Simulation summary

We ran PET-OMat-S (machine-learned potential) on the (100) surface plane of Ag2 As2 Sr1 [P4/nmm] (8.8 Å film) and found that its surface energy is 0.61 J/m2.